Computed values

Task: estimate the RPBE ΔSCF on r2SCAN+rVV10 geometries result for a surface W atom (bonded to O and 10 W, and to O and Ru of the adsorbate; 1.2 Å below the adsorbate-free surface's top heavy atom) beside reacted RuO4 (split into O2Ru (on W) and 2 × O (on W)) on p(2×1)-O/W(110) (0.5 ML, threefold hollow) (adsorbate coverage of 0.88 per nm²) (remark: its lab check passed, but had no case like this; other products may be lower).
Answer: BE(W 4f7/2) relative to the Fermi edge with single-line experimental calibration 31.59 eV and W 4f7/2 chemical shift referenced to the substrate's own W 4f7/2 line 0.20 eV